First-principles data

Within HSE06 hybrid DFT, an O vacancy with added F near the Al2O3/As-terminated GaAs(001) interface (a-Al2O3 region, 1.8 Å from interface 1 (top face of As-terminated GaAs(001) facing Al2O3)) (remark: one site in one model; its depth differs with its charge) is found to have a M_tot (spin) for charge state -1 of 0.00 Bohr magnetons, a closest-neighbor bond length of the F atom, to Al, charge state -1 of 1.887 Å and an intrinsic atomic orbital (IAO) partial charge of F in charge state -1 of -0.50 e. a polar-face SiO2/4H-SiC structure with one Si atom near the interface replaced by C (SiO2/4H-SiC interface #2 (C-face, (000-1)), 5.2 Å on the amorphous SiO2 side, bonded to 4 O) was studied in HSE06 hybrid DFT (remark: one site in one model), where its M_tot (spin) for charge state -1 equals 1 Bohr magnetons, its closest-neighbor bond length of the C atom, to O, charge state -1 equals 1.349 Å, its intrinsic atomic orbital (IAO) partial charge of C in charge state -1 equals 0.53 e and its maximum on-site spin moment from Hirshfeld partitioning, on C, charge state -1 equals 0.59 Bohr magnetons. Within HSE06 hybrid DFT, missing O atom near the interface of a Si2N2O film on Si(001) (at a depth of 4.5 Å in amorphous Si2N2O from interface 1, 2-fold coordinated by Si) (remark: one site in one model) is found to have a M_tot (spin) for charge state 0 of 0.00 Bohr magnetons and a shortest distance between Si atoms on opposite sides of the vacancy, charge state 0 of 2.38 Å. Within HSE06 hybrid DFT, interstitial O near the interface of amorphous Al2O3 on amorphous InGa3Zn2O8 (3.6 Å into the amorphous Al2O3 from interface 1, bonded to 1 Al + 1 O at charge +1, bonded to 4 Al at charge -2) (remark: one site in one model) is found to have a M_tot (spin) for charge state 0 of 0.00 Bohr magnetons, a shortest interatomic distance from the O atom to a bonded neighbor, O, charge state 0 of 1.446 Å and an intrinsic atomic orbital (IAO) partial charge of O in charge state 0 of -0.43 e. Within HSE06 hybrid DFT, V_As near the interface of coherently strained In0.5Ga0.5P on GaAs(001) (2.1 Å from the interface 1 plane, in GaAs, coordinated to 4 Ga) (remark: one site in one model) is found to have a M_tot (spin) for charge state +3 of 0.00 Bohr magnetons and a shortest distance between Ga atoms on opposite sides of the vacancy, charge state +3 of 4.83 Å. a Si vacancy near the SiO2/Si0.75Ge0.25(001) interface (Si0.75Ge0.25 strained to Si) (2.2 Å into Si0.75Ge0.25 from interface no. 1, site having 1 Ge and 3 Si atoms as bonding partners) was studied in HSE06 hybrid DFT (remark: one site in one model; the carrier is trapped on other atoms nearby; its rebonding leaves an atom further out short of a bond), where its M_tot (spin) for charge state -1 equals 1 Bohr magnetons, its shortest Si-Ge distance across the vacancy in charge state -1 equals 2.48 Å and its maximum on-site spin moment from Hirshfeld partitioning, on Si, charge state -1 equals 0.25 Bohr magnetons. Ru substitution at Mo paired with a neighbouring H adatom, free-standing 2D 2H-MoS2 was studied in HSE06 hybrid DFT (remark: such sites, shapes and spins missed their lab check), where its total spin moment, charge state +1 equals 0.0 Bohr magnetons, its d_NN(Ru–S), q = +1 equals 2.29 Å, its Bader charge of Ru for the defect in charge state +1 equals 0.48 e, its d_NN(H–S), q = +1 equals 1.36 Å, its H atom height h relative to the outer atomic plane of the sheet at charge +1 equals 1.13 Å and its Bader charge of H for the defect in charge state +1 equals 0.01 e. Within HSE06 hybrid DFT, As at the Ga site near the cation-terminated In0.5Ga0.5As(001) interface with Al2O3 on top (depth 3.1 Å into In0.5Ga0.5As from interface 1 (top cation-terminated In0.5Ga0.5As(001)/Al2O3 interface), bonded to 4 As) (remark: one site in one model; the defect moves or rebonds away from this site) is found to have a M_tot (spin) for charge state 0 of 0.00 Bohr magnetons, a shortest interatomic distance from the As atom to a bonded neighbor, As, charge state 0 of 2.431 Å and an intrinsic atomic orbital (IAO) partial charge of As in charge state 0 of 0.02 e.